{"formula": "BaBiAsB2O7", "sg": "R3, rhombohedral", "xc": "N12-SX", "remark": "doubtful: it includes the strain energy of another functional's geometry", "excess enthalpy over a mechanical mixture of R32 BaAs2B2O7 and R32 BaBi2B2O7 [meV/atom]": -2.899}